Computed values

Compound  Space group  Functional  Volume [Å³ per atom]
YZnAsO  P4/nmm  HSE06  17.3
LaHS  P6<sub>3</sub>/mmc, hexagonal  r²SCAN  18.1